Calculated properties

Na$_{15}$SrO(CN$_{2}$)$_{7}$(OH) (space group #8)
functional: r2SCAN+rVV10
average volume per atom: 12.7 Å3/atom

Zr$_{12}$PtC$_{8}$Bi$_{8}$ (space group #166)
functional: r2SCAN meta-GGA
formation energy: -0.73 eV per atom

Zr$_{2}$GeSeS$_{4}$ (space group #156), (01$\bar{1}$8) surface
functional: r2SCAN meta-GGA
remark: may be polar
surface energy: 0.39 J m-2

intermetallic Nb$_{7}$Pd$_{4}$Pt$_{12}$Au$_{4}$ (space group #12), (001) surface
functional: the study of adsorption in BEEF-vdW (on RPBE's structures)
BEEF-vdW ensemble spread of the H* binding energy: 0.11 eV

potassium mercury cadmium telluride (K$_{4}$HgCdTe$_{2}$) (space group #166)
functional: r2SCAN+rVV10
magnetization M: 0.00 μB/atom

cesium sodium telluride (CsNaTe) (space group #129), (001) surface
functional: HSE06, as a correction to r2SCAN
HSE06 ionization potential: 3.28 eV
EA (HSE06): 0.34 eV

intermetallic ThPt$_{63}$ (space group #225)
functional: r2SCAN meta-GGA
incompressibility: 256 GPa

intermetallic ZrAgCd (space group #62)
functional: r2SCAN meta-GGA
magnetization M: 0.00 μB/atom

rock salt ScAs (space group #225)
functional: r2SCAN meta-GGA
density ρ: 4.85 g cm⁻³
energy relative to the most stable decomposition products: -408 meV per atom
cohesive energy (E$_{coh}$): 5.04 eV per atom
DOS at the Fermi level: 0.11 per eV per atom
measured: cohesive energy 945 kJ/mol, or 4.9 eV per atom (heats of formation)

IrTa$_{7}$Nb$_{7}$ReO$_{40}$ (space group #1)
functional: r2SCANh
formation energy: -2.69 eV per atom

Ca$_{10}$VO$_{4}$(PO$_{4}$)$_{5}$F$_{2}$ (space group #6), neutral v$_{\mathrm{O}}$, μ_O at the O-rich limit
functional: r2SCAN meta-GGA
formation energy: 5.12 eV

sodium bismuth telluride (Na$_{5}$Bi$_{6}$Te$_{12}$) (space group #166)
functional: r2SCAN+rVV10
density ρ: 6.44 g cm⁻³
energy relative to the most stable decomposition products: 26 meV per atom
cohesive energy (E$_{coh}$): 2.78 eV per atom
DOS at the Fermi level: 0.31 per eV per atom